First-principles data

formula & space group & system & method & remark & result \\
\hline
hydroxylated m-HfO$_2$(-111) with 2.3 terminal and 2.3 bridging OH groups per nm² & - & band of the C-O stretch of CO bonded to Mo (the lower in wavenumber of 2 such; 2 modes per cell) at the reacting site after the step Mo(CO)6 → Mo(CO)5* + CO, cell area 1.3 nm² & DFT-PBEsol & not checked against measurements; the product may have lower forms & infrared intensity (per cell, field normal to the surface) 210 km/mol \\
C (carbon) & Fd-3m & substitutional Ge (Ge$_{C}$), zero net charge & DFT-r2SCAN & - & displacement of Ge from the lattice site 0.00 Å \\
diamond cubic silicon & - & O–Zn defect pair (O$_{i}$–Zn$_{Si}$), global-minimum configuration found for each charge state & DFT-HSE06 & - & relaxation volume (charge 0) 6.7 Å³; slope of the formation energy with tensile biaxial strain in the (001) plane (charge 0, minimum over orientations) -121 meV/%; slope of the formation energy with tensile biaxial strain in the (001) plane (charge 0, maximum over orientations) 89 meV/%; slope of the formation energy with tensile strain under uniaxial stress along [110] (charge 0, minimum over orientations) -76 meV/%; slope of the formation energy with tensile strain under uniaxial stress along [110] (charge 0, maximum over orientations) 159 meV/% \\
OH-terminated amorphous Ta$_2$O$_5$ (4.7 OH nm⁻²) & - & MoCl5 adsorbed on a full inhibitor layer of (dimethylamino)trimethylsilane (bound by SiMe3(NMe2) + H* → SiC3H9* + C2H7N; 3.9 per nm²), less one molecule per cell,, 1.27 nm² supercell & optB88-vdW//r2SCAN+rVV10 & not checked against measurements; one patch of a glass that a learned potential made; the slab has a lower form & molecular adsorption energy (negative if bound) -0.68 eV \\
cubic (zinc blende) Al$_{0.75}$Sc$_{0.25}$N with 4.17% cation substitution by Zn and 4.17% anion substitution by O & - & zero stress, one Al$_{34}$Sc$_{12}$Zn$_2$N$_{46}$O$_2$ special quasirandom structure (SQS) & HSE06 on r2SCAN+rVV10 geometries & not checked against measurements & energy relative to the wurtzite phase 100.7 meV per formula unit \\
wurtzite GaN with Zn on 16.7% of the cation sites and Si on 16.7% of the cation sites & - & stress-free, one quasi-random Ga32Zn8Si8N48 cell & DFT-HSE06 & not checked against measurements & electromechanical coupling kt² 1.3 % \\
ZnTe (zinc telluride) & F-43m & Sn on the Zn site (Sn$_{Zn}$) & DD-RSH-CAM & a further charge may be stable & highest stable charge 2 e \\
clean (0001) surface of ruthenium & - & (3-aminopropyl)triethoxysilane adsorbed, 1.01 nm² supercell & RPBE//r2SCAN+rVV10 & not checked against measurements; crowded by its periodic images & molecular adsorption energy (negative if bound) 0.65 eV \\
trimethyl(pyrrolidino)silane adsorbed on β-Si3N4(0001) with 6.0 NH2 and 6.0 NH per nm² & - & non-dissociative adsorption, θ = 0.67 nm⁻² & r2SCAN+rVV10 & not checked against measurements & adsorption energy (negative if bound) -0.67 eV \\
the reaction Mo(C6H6)* → Mo* + C6H6* on Mo(321) & - & - & RPBE//rev-vdW-DF2 & the barrier may be far too high, as the path may not begin at the reactant's lowest pose; DFT didn't follow the whole path & activation barrier from the adsorbed reactant 0.90 eV \\
bare Cu(111) & - & ordered monolayer of the phosphonic acid C2H7O3P (R-PO(OH)2 → RPO3H* + ½ H2, R = ethyl), 4.55 molecules per nm², 1 per cell & rev-vdW-DF2 & not checked against measurements & reaction energy per molecule (from the uncoated surface and the gas, negative if favourable) -1.46 eV; reaction energy per area (from the uncoated surface and the gas, negative if favourable) -6.7 eV/nm²; work function of the uncoated surface 5.06 eV \\
Ni3Sn-type AlLa$_3$ & P6$_3$/mmc & r2SCAN-relaxed structure & r2SCAN+SOC + Boltzmann transport with a constant relaxation time & the same calculation in r2SCAN missed its lab check on Hall coefficients for a constant mean free path; a component's sign depends on the scattering that is assumed & ordinary weak-field Hall coefficient at 295 K (negative if electron-like) (field along a) 0.003 ×10⁻¹⁰ m³/C; ordinary weak-field Hall coefficient at 295 K (negative if electron-like) (field along c) -3.14 ×10⁻¹⁰ m³/C; ordinary weak-field Hall coefficient at 295 K (negative if electron-like) (averaged over directions) -1.05 ×10⁻¹⁰ m³/C \\
dissociation of adsorbed SiH$_2$Br$_2$ into SiHBr$_2$* and H* on Si-terminated Mo$_3$Si(110) & - & - & r2SCAN+rVV10//rev-vdW-DF2 & not checked against measurements & reaction energy (each species adsorbed separately) 0.23 eV \\
AlN(0001), with NH2 on three in four of the top Al atoms and NH3 on the rest & - & MoF6 adsorbed, 1.00 nm² cell & optB88-vdW//r2SCAN+rVV10 & not checked against measurements; includes a surface proton's move; the polar slab has an unscreened field & molecular adsorption energy (negative if bound) -1.33 eV \\
cubic indium oxide & - & O vacancy defect (Vac$_{O}$), net charge 0 e & DFT-r2SCAN & such values missed their lab check; this charge is never the stable one in HSE06 & initial-state O 1s binding-energy shift from the perfect crystal (one atom 3.6 Å from the defect's centre, the higher in value of 2 sorts there) 0.08 eV; initial-state O 1s binding-energy shift from the perfect crystal (one atom 3.8 Å from the defect's centre) 0.06 eV \\
Cu2O(100) with 5.6 bridging OH per nm² (a model of copper's native oxide) & - & reaction Hf(OiPr)4 → Hf(OiPr)3* + OiPr* (with further changes of bonds; Hf(OiPr)4 = tetraisopropoxohafnium), 1.43 nm² cell, gas at 10 Pa & transition-state theory on rev-vdW-DF2//r2SCAN+rVV10 & this method missed its lab check on sticking probabilities; a lower path may exist; crowded by its periodic images; includes a rearrangement of the surface; with estimated vibrations & log10 of the rate constant of the reaction from the adsorbed state in s⁻¹ (250 °C) 6.7 \\